Relaxed structures from a DFT study of Co on Si's site near the interface of pseudomorphic Si0.75Ge0.25 on Si(001)

They can include metastable forms and reference structures, such as a clean host or a free molecule. Learned potentials proposed many of the starting structures, and made any amorphous part.

A periodic cell (CoGe30Si209, charge -2, net moment 1 μB), relaxed in r2SCAN:
240
Lattice="12.174 0 0 0 12.174 0 0 0 32.9198" pbc="T T T"
Si 7.922 0.598 0.696
Si 11.571 1.853 0.699
Si 3.045 3.03 0.718
Si 6.687 4.285 0.698
Ge 10.35 5.474 0.723
Si 1.836 6.682 0.716
Si 5.476 7.923 0.714
Ge 9.128 9.133 0.721
Ge 0.635 10.307 0.697
Si 4.277 11.562 0.719
Ge 0.023 0.024 2.095
Si 3.672 1.212 2.085
Ge 7.32 2.442 2.093
Si 10.979 3.632 2.114
Si 2.417 4.849 2.07
Si 6.115 6.106 2.067
Si 9.759 7.308 2.131
Si 1.239 8.478 2.115
Si 4.864 9.736 2.095
Si 8.482 10.977 2.096
Si 1.879 0.603 3.47
Si 5.48 1.794 3.471
Si 9.175 3.027 3.488
Si 0.615 4.271 3.469
Ge 4.259 5.492 3.45
Si 7.921 6.707 3.451
Si 11.591 7.893 3.487
Si 3.049 9.129 3.475
Si 6.68 10.348 3.469
Ge 10.318 11.564 3.505
Si 7.306 8.515 4.803
Si 10.987 9.71 4.842
Si 2.477 10.967 4.833
Si 6.1 12.172 4.849
Si 9.736 1.239 4.903
Ge 1.232 2.426 4.87
Ge 4.882 3.621 4.889
Ge 8.547 4.874 4.868
Si 0.019 6.075 4.866
Si 3.625 7.315 4.854
Si 7.903 0.632 6.232
Si 1.836 6.678 6.239
Ge 5.494 7.879 6.221
Ge 9.148 9.081 6.214
Ge 0.633 10.364 6.24
Si 4.272 11.606 6.21
Si 11.562 1.814 6.271
Si 3.043 3.043 6.297
Si 6.721 4.245 6.277
Si 10.4 5.461 6.264
Si 3.668 1.213 7.629
Si 7.319 2.427 7.631
Si 10.997 3.637 7.634
Si 2.446 4.873 7.638
Si 6.096 6.045 7.639
Si 9.74 7.25 7.628
Si 1.223 8.495 7.599
Ge 4.893 9.781 7.615
Ge 8.551 10.972 7.634
Si 0.021 0.027 7.664
Si 1.852 0.636 9.02
Si 5.487 1.835 8.989
Si 9.169 3.009 8.977
Si 0.633 4.261 9.021
Si 4.278 5.438 9.004
Si 7.926 6.644 8.982
Ge 11.572 7.907 9.019
Ge 3.02 9.137 9.018
Si 6.723 10.343 9.02
Si 10.394 11.569 9.042
Si 8.549 4.821 10.317
Ge 6.122 0.011 10.399
Si 9.755 1.21 10.386
Si 1.298 2.47 10.4
Si 4.885 3.625 10.384
Si 0.055 6.074 10.407
Ge 3.666 7.263 10.423
Ge 7.308 8.483 10.398
Si 10.963 9.752 10.428
Si 2.394 10.982 10.394
Si 6.763 4.213 11.68
Ge 10.341 5.502 11.743
Si 7.966 0.618 11.801
Ge 11.617 1.81 11.764
Si 3.077 3.121 11.819
Si 1.84 6.641 11.829
Si 5.51 7.793 11.828
Si 9.139 9.141 11.788
Si 0.618 10.335 11.787
Ge 4.231 11.557 11.803
Si 7.338 2.449 13.127
Si 6.027 5.877 13.113
Si 1.245 8.509 13.132
Si 3.643 1.262 13.158
Ge 11.02 3.682 13.204
Si 9.668 7.313 13.155
Ge 4.866 9.65 13.203
Si 8.527 10.954 13.161
Si 0.027 12.138 13.174
Si 2.691 4.982 13.278
Si 1.848 0.59 14.525
Si 9.117 3.087 14.531
Si 0.761 4.316 14.503
Co 4.374 5.677 14.544
Si 7.827 6.652 14.492
Ge 11.541 7.932 14.509
Si 10.355 11.555 14.517
Ge 5.473 1.923 14.561
Si 3.01 9.039 14.598
Si 6.714 10.352 14.554
Si 4.834 3.914 15.796
Si 6.071 0.005 15.9
Ge 9.721 1.228 15.903
Ge 1.254 2.454 15.912
Si 8.491 4.888 15.908
Ge 0.018 6.071 15.939
Si 3.55 7.163 15.948
Si 7.262 8.485 15.885
Si 10.929 9.761 15.92
Si 2.431 10.933 15.892
Si 3.129 3.111 17.249
Si 5.412 7.894 17.241
Si 7.869 0.601 17.289
Si 11.568 1.848 17.294
Si 6.657 4.27 17.252
Si 10.309 5.469 17.279
Si 9.091 9.115 17.254
Si 0.593 10.367 17.269
Si 4.246 11.568 17.262
Si 1.794 6.745 17.381
Si 12.166 0.014 18.639
Si 3.656 1.248 18.608
Si 7.286 2.451 18.628
Si 6.077 6.099 18.624
Si 9.723 7.308 18.635
Si 4.857 9.736 18.62
Si 8.498 10.946 18.631
Si 10.938 3.661 18.651
Si 2.426 4.873 18.655
Si 1.172 8.569 18.687
Si 1.831 0.629 19.984
Si 5.47 1.832 19.995
Si 9.111 3.042 20
Si 0.598 4.267 20.007
Si 4.258 5.489 20.001
Si 7.893 6.705 19.995
Si 11.528 7.934 20.023
Si 3.035 9.152 20.004
Si 6.674 10.349 19.997
Si 10.331 11.567 19.99
Si 6.08 0.008 21.358
Si 9.727 1.218 21.359
Si 1.206 2.439 21.362
Si 4.862 3.66 21.359
Si 8.509 4.877 21.356
Si 12.162 6.098 21.363
Si 3.643 7.316 21.36
Si 7.291 8.529 21.363
Si 10.927 9.755 21.377
Si 2.432 10.979 21.36
Si 7.903 0.613 22.724
Si 11.556 1.824 22.722
Si 3.035 3.052 22.72
Si 6.688 4.266 22.723
Si 10.336 5.483 22.721
Si 1.818 6.705 22.722
Si 5.467 7.921 22.724
Si 9.108 9.143 22.736
Si 0.601 10.359 22.717
Si 4.255 11.579 22.725
Si 12.168 0.005 24.089
Si 3.646 1.229 24.086
Si 7.299 2.44 24.085
Si 10.949 3.655 24.081
Si 2.427 4.877 24.082
Si 6.08 6.093 24.084
Si 9.73 7.309 24.085
Si 1.209 8.533 24.082
Si 4.862 9.749 24.085
Si 8.508 10.967 24.096
Si 1.822 0.616 25.448
Si 5.474 1.832 25.447
Si 9.126 3.045 25.447
Si 0.602 4.266 25.444
Si 4.255 5.482 25.444
Si 7.907 6.698 25.448
Si 11.559 7.918 25.445
Si 3.037 9.139 25.444
Si 6.684 10.354 25.454
Si 10.342 11.57 25.451
Si 6.079 0.007 26.813
Si 9.736 1.223 26.814
Si 1.215 2.443 26.809
Si 4.867 3.657 26.808
Si 8.517 4.87 26.809
Si 12.169 6.091 26.808
Si 3.648 7.311 26.803
Si 7.302 8.525 26.809
Si 10.953 9.743 26.81
Si 2.433 10.964 26.809
Si 7.908 0.611 28.172
Si 11.566 1.833 28.174
Si 3.044 3.049 28.171
Si 6.692 4.26 28.172
Si 10.344 5.477 28.169
Si 1.825 6.7 28.167
Si 5.476 7.912 28.165
Si 9.129 9.134 28.172
Si 0.609 10.352 28.169
Si 4.256 11.57 28.175
Si 0.005 0.005 29.531
Si 3.652 1.224 29.537
Si 7.3 2.434 29.537
Si 10.957 3.656 29.541
Si 2.437 4.876 29.53
Si 6.08 6.086 29.53
Si 9.735 7.303 29.529
Si 1.222 8.527 29.531
Si 4.873 9.738 29.526
Si 8.522 10.961 29.535
Si 1.83 0.61 30.898
Si 5.477 1.827 30.907
Si 9.127 3.041 30.898
Si 0.618 4.266 30.896
Si 4.259 5.48 30.902
Si 7.905 6.697 30.889
Si 11.566 7.908 30.882
Si 3.056 9.125 30.893
Si 6.695 10.348 30.893
Si 10.354 11.573 30.891
Si 8.5 4.867 32.245
Si 7.281 8.515 32.249
Si 10.958 9.735 32.226
Si 2.477 10.961 32.245
Si 9.748 1.219 32.265
Si 1.225 2.439 32.26
Si 4.863 3.654 32.27
Si 0.023 6.098 32.252
Si 3.655 7.304 32.272
Si 6.093 12.17 32.263

A periodic cell (CoGe30Si209, charge -1), relaxed in r2SCAN:
240
Lattice="12.174 0 0 0 12.174 0 0 0 32.9198" pbc="T T T"
Si 7.902 0.597 0.688
Si 11.552 1.848 0.696
Si 3.026 3.029 0.716
Si 6.67 4.284 0.693
Ge 10.331 5.467 0.719
Si 1.816 6.677 0.713
Si 5.458 7.922 0.709
Ge 9.111 9.13 0.714
Ge 0.618 10.303 0.694
Si 4.256 11.563 0.719
Ge 12.168 0.016 2.089
Si 3.639 1.21 2.088
Ge 7.293 2.438 2.086
Si 10.947 3.622 2.113
Si 2.387 4.842 2.07
Si 6.086 6.103 2.06
Si 9.729 7.3 2.12
Si 1.208 8.469 2.111
Si 4.838 9.732 2.089
Si 8.453 10.972 2.085
Ge 4.229 5.489 3.446
Si 7.89 6.703 3.442
Si 1.838 0.604 3.474
Si 5.452 1.793 3.465
Si 9.14 3.016 3.488
Si 0.578 4.265 3.469
Si 11.554 7.883 3.479
Si 3.017 9.124 3.465
Si 6.651 10.345 3.461
Ge 10.284 11.559 3.493
Si 3.585 7.311 4.847
Si 7.267 8.508 4.795
Si 10.932 9.698 4.826
Si 2.434 10.958 4.821
Si 6.068 12.169 4.839
Si 9.693 1.221 4.902
Ge 1.17 2.422 4.883
Ge 4.841 3.615 4.884
Ge 8.503 4.868 4.858
Si 12.144 6.066 4.864
Si 7.866 0.608 6.239
Si 1.788 6.676 6.226
Ge 5.454 7.873 6.212
Ge 9.098 9.071 6.214
Ge 0.574 10.361 6.209
Si 4.235 11.598 6.184
Si 11.49 1.815 6.293
Si 2.995 3.036 6.286
Si 6.68 4.237 6.269
Si 10.344 5.456 6.263
Si 12.13 0.004 7.649
Si 3.616 1.194 7.602
Si 7.283 2.416 7.617
Si 2.386 4.866 7.622
Si 6.046 6.036 7.631
Si 9.676 7.239 7.63
Si 1.156 8.499 7.569
Ge 4.86 9.784 7.595
Si 10.893 3.643 7.663
Ge 8.494 10.941 7.657
Si 5.452 1.797 8.939
Si 1.796 0.606 8.98
Si 9.057 3.035 9.047
Si 0.561 4.259 8.999
Si 4.219 5.428 8.982
Si 7.862 6.629 8.998
Ge 11.509 7.915 8.999
Ge 2.957 9.171 8.954
Si 6.663 10.301 9.055
Si 10.339 11.561 9.053
Si 1.206 2.43 10.332
Si 4.835 3.574 10.313
Ge 3.584 7.301 10.335
Ge 6.092 0.007 10.391
Si 9.701 1.211 10.395
Si 8.373 4.843 10.428
Si 12.122 6.069 10.375
Si 10.905 9.738 10.439
Si 2.35 10.979 10.383
Ge 7.223 8.422 10.453
Si 3.018 3.022 11.683
Si 1.763 6.662 11.723
Si 7.92 0.638 11.811
Ge 11.577 1.8 11.757
Si 6.51 4.268 11.805
Ge 10.259 5.5 11.754
Si 9.075 9.128 11.808
Si 0.585 10.314 11.784
Ge 4.203 11.561 11.783
Si 5.354 7.747 11.852
Si 2.774 4.963 12.977
Si 3.632 1.265 13.137
Si 7.329 2.501 13.131
Si 1.215 8.478 13.125
Ge 11.085 3.712 13.19
Si 5.233 5.775 13.221
Si 9.56 7.289 13.182
Ge 4.852 9.667 13.184
Si 8.506 10.971 13.165
Si 0.019 12.131 13.164
Si 0.912 4.336 14.448
Si 1.865 0.552 14.51
Ge 5.464 1.966 14.549
Si 9.153 3.133 14.526
Ge 11.497 7.908 14.502
Si 10.355 11.56 14.515
Si 7.746 6.674 14.599
Si 3.038 8.976 14.571
Si 6.702 10.367 14.559
Co 5.639 5.953 15.334
Si 6.08 0.043 15.901
Ge 9.746 1.255 15.889
Ge 1.311 2.449 15.881
Si 4.905 3.931 15.901
Si 8.568 4.929 15.936
Ge 0.112 6.069 15.903
Si 3.819 7.123 15.889
Si 7.35 8.557 15.942
Si 10.967 9.769 15.914
Si 2.471 10.886 15.88
Si 7.903 0.618 17.281
Si 11.61 1.863 17.271
Si 3.152 3.113 17.265
Si 6.753 4.296 17.307
Si 10.413 5.471 17.284
Si 1.959 6.704 17.281
Si 5.525 7.936 17.299
Si 9.171 9.16 17.297
Si 0.64 10.358 17.258
Si 4.273 11.566 17.255
Si 0.04 0.022 18.617
Si 3.699 1.244 18.609
Si 7.337 2.446 18.65
Si 9.797 7.314 18.631
Si 1.276 8.533 18.617
Si 4.9 9.767 18.646
Si 8.55 10.982 18.649
Si 10.998 3.66 18.658
Si 2.471 4.877 18.663
Si 6.145 6.117 18.671
Si 1.867 0.637 19.978
Si 5.509 1.834 20.001
Si 9.165 3.049 20.009
Si 0.646 4.272 20.018
Si 4.302 5.494 20.009
Si 7.975 6.717 20.016
Si 11.62 7.925 19.987
Si 3.076 9.153 20.001
Si 6.727 10.365 20.009
Si 10.387 11.592 19.992
Si 10.992 9.754 21.346
Si 6.117 0.014 21.369
Si 9.773 1.228 21.372
Si 1.249 2.442 21.367
Si 4.9 3.662 21.365
Si 8.558 4.879 21.369
Si 0.031 6.102 21.366
Si 3.682 7.321 21.363
Si 7.342 8.539 21.369
Si 2.464 10.983 21.352
Si 7.943 0.618 22.728
Si 11.596 1.837 22.731
Si 3.072 3.053 22.726
Si 6.726 4.269 22.725
Si 10.38 5.489 22.728
Si 1.855 6.71 22.725
Si 5.508 7.925 22.722
Si 9.167 9.149 22.722
Si 0.636 10.367 22.715
Si 4.285 11.58 22.723
Si 0.02 0.008 24.089
Si 3.673 1.227 24.088
Si 7.328 2.442 24.088
Si 10.982 3.662 24.09
Si 2.455 4.879 24.085
Si 6.108 6.095 24.084
Si 9.761 7.316 24.084
Si 1.237 8.537 24.081
Si 4.89 9.749 24.082
Si 8.546 10.966 24.09
Si 1.844 0.618 25.449
Si 5.498 1.832 25.447
Si 9.151 3.05 25.448
Si 4.28 5.485 25.445
Si 7.933 6.703 25.444
Si 11.584 7.924 25.445
Si 3.061 9.141 25.443
Si 6.713 10.354 25.445
Si 0.63 4.271 25.451
Si 10.367 11.575 25.453
Si 6.097 0.003 26.808
Si 9.751 1.224 26.815
Si 1.23 2.442 26.811
Si 4.881 3.656 26.806
Si 8.531 4.873 26.808
Si 0.011 6.095 26.81
Si 3.662 7.31 26.802
Si 7.316 8.525 26.806
Si 10.968 9.744 26.811
Si 2.447 10.963 26.808
Si 7.918 0.612 28.17
Si 11.576 1.834 28.174
Si 3.055 3.049 28.17
Si 6.702 4.262 28.169
Si 10.354 5.479 28.168
Si 1.837 6.703 28.168
Si 5.486 7.913 28.163
Si 9.138 9.135 28.17
Si 0.62 10.352 28.169
Si 4.268 11.57 28.172
Si 0.006 0.002 29.53
Si 3.653 1.222 29.535
Si 7.299 2.433 29.534
Si 10.957 3.655 29.539
Si 2.438 4.874 29.529
Si 6.079 6.085 29.528
Si 9.735 7.302 29.526
Si 1.222 8.525 29.531
Si 4.873 9.735 29.524
Si 8.521 10.96 29.533
Si 1.827 0.609 30.896
Si 5.472 1.828 30.903
Si 9.123 3.039 30.893
Si 0.615 4.264 30.893
Si 4.255 5.479 30.9
Si 7.901 6.696 30.884
Si 11.562 7.906 30.88
Si 3.052 9.124 30.892
Si 6.689 10.349 30.89
Si 10.35 11.572 30.887
Si 8.486 4.863 32.24
Si 0.009 6.091 32.249
Si 7.266 8.512 32.244
Si 10.945 9.732 32.223
Si 2.464 10.957 32.243
Si 9.733 1.215 32.261
Si 1.211 2.435 32.258
Si 4.848 3.651 32.268
Si 3.64 7.3 32.27
Si 6.075 12.169 32.261

A periodic cell (CoGe30Si209, charge -1), relaxed in r2SCAN:
240
Lattice="12.174 0 0 0 12.174 0 0 0 32.9198" pbc="T T T"
Si 7.909 0.601 0.69
Si 11.559 1.855 0.696
Si 3.033 3.035 0.715
Si 6.675 4.289 0.693
Ge 10.338 5.475 0.719
Si 1.824 6.686 0.714
Si 5.464 7.928 0.709
Ge 9.116 9.136 0.716
Ge 0.623 10.311 0.695
Si 4.261 11.569 0.717
Ge 0.004 0.027 2.092
Si 3.65 1.219 2.086
Ge 7.301 2.445 2.086
Si 10.959 3.633 2.111
Si 2.398 4.852 2.069
Si 6.095 6.11 2.059
Si 9.74 7.31 2.122
Si 1.22 8.482 2.113
Si 4.845 9.742 2.088
Si 8.463 10.98 2.089
Ge 4.238 5.502 3.446
Si 7.898 6.714 3.441
Si 1.851 0.616 3.474
Si 5.459 1.804 3.466
Si 9.15 3.031 3.483
Si 0.591 4.278 3.468
Si 11.567 7.897 3.481
Si 3.028 9.14 3.471
Si 6.655 10.36 3.46
Ge 10.294 11.57 3.499
Si 6.076 0.009 4.844
Si 3.598 7.325 4.849
Si 7.272 8.524 4.788
Si 10.954 9.713 4.833
Si 2.451 10.979 4.83
Si 9.703 1.242 4.899
Ge 1.191 2.438 4.88
Ge 4.855 3.63 4.884
Ge 8.515 4.881 4.856
Si 12.162 6.082 4.865
Si 7.872 0.642 6.236
Si 1.805 6.692 6.232
Ge 5.464 7.892 6.213
Ge 9.104 9.094 6.199
Ge 0.6 10.375 6.223
Si 4.247 11.624 6.204
Si 11.51 1.829 6.281
Si 3.013 3.055 6.291
Si 6.692 4.259 6.27
Si 10.359 5.472 6.257
Si 3.639 1.23 7.626
Si 7.286 2.444 7.628
Si 10.922 3.656 7.648
Si 2.408 4.885 7.63
Si 6.06 6.058 7.633
Si 9.681 7.263 7.609
Si 1.189 8.513 7.588
Ge 4.867 9.798 7.604
Ge 8.514 10.975 7.633
Si 12.151 0.029 7.65
Si 1.812 0.635 8.992
Si 5.46 1.86 8.987
Si 9.09 3.046 9.024
Si 0.582 4.273 8.996
Si 4.24 5.454 8.996
Si 7.88 6.655 8.991
Ge 11.506 7.942 8.976
Ge 2.991 9.165 9
Si 6.686 10.35 9.027
Si 10.353 11.583 9.039
Si 12.125 6.099 10.337
Ge 6.1 0.035 10.388
Si 9.712 1.225 10.384
Si 1.233 2.461 10.354
Si 4.847 3.648 10.385
Si 8.431 4.857 10.395
Ge 3.634 7.291 10.399
Ge 7.271 8.488 10.411
Si 10.927 9.765 10.425
Si 2.366 11.003 10.388
Si 3.013 3.095 11.75
Ge 10.291 5.514 11.742
Si 1.726 6.71 11.703
Si 7.932 0.643 11.803
Ge 11.581 1.811 11.751
Si 6.614 4.299 11.809
Si 5.455 7.824 11.843
Si 9.108 9.153 11.795
Si 0.594 10.346 11.778
Ge 4.209 11.607 11.787
Si 2.522 5.015 13.047
Si 7.314 2.483 13.134
Si 1.225 8.516 13.118
Si 3.616 1.298 13.157
Ge 10.995 3.685 13.185
Si 9.636 7.319 13.162
Ge 4.856 9.71 13.18
Si 8.514 10.977 13.162
Si 0.013 12.147 13.165
Si 5.834 6.006 13.314
Si 1.852 0.558 14.516
Si 9.111 3.094 14.535
Si 0.75 4.296 14.48
Co 4.144 5.249 14.525
Si 7.8 6.674 14.524
Ge 11.533 7.925 14.503
Si 10.355 11.557 14.516
Ge 5.462 1.943 14.56
Si 3.044 8.988 14.56
Si 6.709 10.371 14.554
Si 3.778 7.045 15.765
Si 6.08 0.024 15.912
Ge 9.739 1.234 15.902
Ge 1.289 2.438 15.897
Si 8.522 4.9 15.916
Ge 0.055 6.061 15.917
Si 7.308 8.522 15.905
Si 10.955 9.763 15.914
Si 2.462 10.887 15.874
Si 4.96 3.863 16.011
Si 1.941 6.67 17.249
Si 5.47 7.865 17.228
Si 7.9 0.594 17.295
Si 11.601 1.838 17.287
Si 3.137 3.062 17.295
Si 10.357 5.462 17.276
Si 9.139 9.121 17.266
Si 0.632 10.342 17.255
Si 4.266 11.539 17.257
Si 6.786 4.245 17.366
Si 3.682 1.199 18.631
Si 10.975 3.648 18.65
Si 9.765 7.299 18.63
Si 1.269 8.503 18.599
Si 4.885 9.704 18.606
Si 8.532 10.94 18.637
Si 0.028 12.168 18.627
Si 7.356 2.406 18.69
Si 2.464 4.858 18.655
Si 6.127 6.097 18.654
Si 1.851 0.603 19.994
Si 5.499 1.807 20.009
Si 9.175 3.02 20.034
Si 0.631 4.258 20.005
Si 4.293 5.474 20.006
Si 7.946 6.701 20.011
Si 11.608 7.9 19.971
Si 3.067 9.125 19.988
Si 6.703 10.326 19.987
Si 10.37 11.555 19.988
Si 10.986 9.726 21.342
Si 9.776 1.193 21.379
Si 1.237 2.426 21.359
Si 4.89 3.642 21.363
Si 8.545 4.863 21.366
Si 0.02 6.085 21.359
Si 3.672 7.3 21.359
Si 7.326 8.52 21.368
Si 2.456 10.948 21.355
Si 6.106 12.152 21.36
Si 7.933 0.592 22.722
Si 11.595 1.812 22.733
Si 3.061 3.038 22.721
Si 6.716 4.252 22.724
Si 10.369 5.475 22.724
Si 1.845 6.693 22.721
Si 5.496 7.908 22.723
Si 9.158 9.128 22.718
Si 0.628 10.34 22.716
Si 4.277 11.555 22.722
Si 3.667 1.21 24.082
Si 7.322 2.422 24.081
Si 10.974 3.645 24.084
Si 2.448 4.864 24.082
Si 6.101 6.079 24.083
Si 9.755 7.3 24.084
Si 1.231 8.516 24.083
Si 4.884 9.731 24.085
Si 8.543 10.948 24.087
Si 0.022 12.161 24.09
Si 1.843 0.603 25.449
Si 5.492 1.819 25.442
Si 9.145 3.036 25.443
Si 0.622 4.258 25.446
Si 4.272 5.472 25.443
Si 7.926 6.69 25.444
Si 11.577 7.91 25.446
Si 3.055 9.127 25.445
Si 6.71 10.34 25.445
Si 10.364 11.562 25.45
Si 9.75 1.214 26.811
Si 1.228 2.432 26.808
Si 4.879 3.645 26.803
Si 8.529 4.861 26.805
Si 0.007 6.083 26.809
Si 3.659 7.299 26.803
Si 7.315 8.514 26.806
Si 10.967 9.734 26.811
Si 2.447 10.952 26.809
Si 6.096 12.167 26.806
Si 7.917 0.606 28.168
Si 11.575 1.827 28.172
Si 3.053 3.042 28.168
Si 6.699 4.255 28.167
Si 10.351 5.471 28.167
Si 1.834 6.695 28.167
Si 5.485 7.906 28.162
Si 9.137 9.129 28.17
Si 0.619 10.346 28.169
Si 4.269 11.562 28.171
Si 0.008 -0.001 29.529
Si 3.656 1.217 29.533
Si 7.302 2.429 29.532
Si 10.96 3.651 29.538
Si 2.44 4.869 29.528
Si 6.082 6.08 29.527
Si 9.737 7.297 29.526
Si 1.224 8.521 29.53
Si 4.876 9.731 29.524
Si 8.524 10.956 29.532
Si 1.829 0.609 30.895
Si 5.475 1.827 30.902
Si 9.125 3.039 30.893
Si 0.617 4.264 30.893
Si 4.257 5.479 30.899
Si 7.903 6.695 30.884
Si 11.564 7.907 30.88
Si 3.054 9.125 30.891
Si 6.692 10.348 30.89
Si 10.353 11.572 30.887
Si 8.492 4.865 32.24
Si 0.016 6.096 32.249
Si 7.273 8.514 32.244
Si 10.95 9.734 32.224
Si 2.468 10.96 32.242
Si 9.739 1.218 32.261
Si 1.217 2.437 32.258
Si 4.854 3.653 32.266
Si 3.646 7.303 32.269
Si 6.082 12.17 32.26
